Calculated properties

r²SCAN on r²SCAN+rVV10 geometries run on hydroxylated m-HfO2(-111) with terminal and bridging OH coverages of 2.3 and 2.3 nm⁻², C atom (bonded to 3 H and C; one of 2 alike) of intact adsorbed HNEt2, at a coverage of 0.76/nm² finished: initial-state Bader charge of C (no core hole) = 0.04 e, Bader atomic charge q(C) in the core-hole final state, hole charge counted = -1.11 e, gain in QTAIM electron population of the adsorbate due to the core hole (exaggerates the charge transfer) = 0.10, range (max − min) of C 1s shifts over like atoms in the initial-state approximation = 0.23 eV